PBEsol (partly with r2SCAN force constants) + T-matrix and Boltzmann transport gives Ga on Zn's site in ZnTe (F-43m) (charge +1, no free-carrier scattering, 1e20 defects/cm³) (remark: the same calculation in r2SCAN missed its lab check on dopants that give free carriers; the defect's scattering is probably a little low) a lattice thermal conductivity at room temperature with a boundary scattering length of 20 nm of 2.79 W m-1 K-1, a lattice thermal conductivity at room temperature with a boundary scattering length of 100 nm of 6.04 W m-1 K-1 and a lattice thermal conductivity at room temperature with a boundary scattering length of 1000 nm of 12.8 W m-1 K-1.

dielectric-dependent range-separated hybrid r2SCAN predicts that Zn substituting for Hf in free-standing monolayer 1T-HfS2 (remark: such values missed their lab check) has a (2+/0) level relative to the valence band maximum of 0.74 eV, a (2+/0) level's depth below the conduction band minimum of 2.31 eV, an ε(+2/0) − E_vac of -6.75 eV, a (0/2-) level relative to the valence band maximum of 1.52 eV, a (0/2-) level's depth below the conduction band minimum of 1.54 eV and an ε(0/-2) − E_vac of -5.98 eV.

HSE06 gives the Y(Ge) defect in diamond-cubic germanium (q = 0, S = 1/2, nearly C_3v, lattice parameters fixed at experimental values) (remark: this charge is never the stable one; probably depends on the cell's size; sensitive to the k-mesh) a spin population summed over all Ge atoms of 0.99 electrons and a spin population summed over all Y atoms of 0.01 electrons.

RPBE//rev-vdW-DF2 predicts that CH3CH(CH3)OH* → CH3CH(CH2)OH* + H* on Mo(110) precovered with 1.7 C6H6/nm² (1.75 nm² surface supercell) (remark: the clean surface's cell may differ in width) has an ETS(covered) − ETS(clean), both relative to the gas phase of 0.60 eV.